First-principles data

| Compound | Space group | Method | Result |
|---|---|---|---|
| FeF2 (iron(II) fluoride) | Fddd | r²SCAN+U | calculated smallest valence-to-conduction band separation at the same k-point 2.85 eV |
| CrTaO4 | I41md | r²SCAN+U | magnetic moment 0.0 μ_B/atom |